Within DD-PBE0 on HSE06 geometries, In on Si's site in diamond cubic Si (Fd-3m) (charge 0, spin 1/2, about Cs symmetry, nucleus: Si with 4 Si at 2.35 to 2.36 Å, 6.14 Å from the atom with the most spin, mean of 2 alike) (remark: the cell is far too small for this state) is found to have a spin density integrated over the atom's Voronoi cell of 0.019 electrons.
The H_i defect in 4H-SiC (4H polytype, charge 0, spin 1/2, about C3v symmetry, nucleus: Si with 4 C at 1.89 to 1.91 Å and 1 H at 1.94 Å, 1.94 Å from the atom with the most spin, mean of 3 alike) was studied in DD-PBE0 on HSE06 geometries (remark: this charge is never the stable one), where its spin density integrated over the atom's Voronoi cell equals 0.016 electrons.
The Si_Hf defect in monoclinic HfO2 (P21/c, no. 14) (charge +1, spin 1/2, about C1 symmetry, nucleus: Hf with 7 O at 2.02 to 2.39 Å, 2.07 Å from the atom with the most spin) was studied in hybrid DFT (HSE06), where its spin density integrated over the atom's Voronoi cell equals -0.015 electrons, its PAW-sphere s spin population of the atom equals -0.001 electrons, its net p-electron spin within the atom's projector augmented-wave sphere equals -0.001 electrons and its d-orbital spin population in the atom's PAW sphere equals -0.014 electrons.